triclinic Zn(OH)2·H2O (P1) / DD-r2SCANH with spin-orbit coupling / offset of the lowest direct gap above the band gap computed with DD-r²SCANH: 0.00 eV